When the strontium calcium iodide SrCaI₄ (P2/m) is calculated with SevenNet-0+D3(BJ) (machine-learned potential) (remark: without LO-TO splitting), the ω_max(Γ) is 170 cm⁻¹.